Simulation summary

K2Cd3Te4 in Pm was studied in r2SCAN+rVV10, where its total magnetic moment per atom equals 0.00 μB/atom.
Li3Ca2PN4 (10-1) in P21/m was studied in DFT-r2SCAN (remark: may be polar), where its surface energy equals 1.50 J/m2.
Ir2PtGe7 (111) in I4/mmm was studied in DFT-r2SCAN, where its surface energy equals 0.70 J/m2.
Within DFT-r2SCAN, NbVO5 in P212121 (without spin polarization) is found to have an atomic volume of 16.3 Å3/atom.